Calculated properties

Within DFT (r2SCAN), a (111) slab of Ni2CoV3Si3 (Pnma, #62) is found to have a surface energy of 2.55 J/m2.
Within DFT (r2SCAN), Mo2SrO7 (P1, #1) (spin polarization neglected) is found to have a volume of 15.0 Å³/atom.